At the hybrid DFT (HSE06) level, V_O with added F near the a-HfO2/a-InGaZn4O7 interface (0.1 Å into the amorphous InGaZn4O7 from interface 2) (remark: one site in one model; a lower structure may be missing; not checked against measurements) shows a F dissociation energy to interstitial F 4.1 Å into a-HfO2, E_F at the VBM of a-InGaZn4O7 of 1.20 eV and an E_bind (> 0 if bound) relative to interstitial F 4.1 Å into amorphous HfO2, E_F at mid-gap (a-InGaZn4O7) of 1.20 eV.